When ordered WRu3Al0.5Ga1.5 (space group I4mm) is calculated with SCAN+rVV10, the DOS within ~0.4 eV of EF is 0.516 states/eV per atom.